Computed values

compound, symmetry, system, theory, remark, ⁶⁷Zn isotropic hyperfine interaction A_iso [MHz], b(⁶⁷Zn) (hyperfine convention A∥ = a + 2b) [MHz]
wurtzite ZnO, -, "vacant zinc site, charge -1, spin 1/2, about Cs symmetry, nucleus: Zn with 4 O at 1.96 to 1.98 Å, 3.56 Å from the atom with the most spin", PBEsol on HSE06 geometries, the isotropic part lacks core polarization, -3.10, -0.45
monoclinic InGaZnO4, "P2/m, no. 10", "zinc-on-indium antisite, Ga and Zn ordered in rows, charge +1, spin 1, on the In site with 6 O at a mean 2.19 Å, about Cs symmetry, nucleus: Zn with 4 O at 1.95 to 2.06 Å, 2.06 Å from the atom with the most spin, mean of 2 alike", PBEsol on HSE06 geometries, the isotropic part lacks core polarization, -8.16, 2.65